According to PBE+D3(BJ), ordered Hf<sub>0.5</sub>Zr<sub>0.5</sub>S<sub>1.5</sub>Te<sub>0.5</sub> (#156) has a formation energy of -1.47 eV per atom.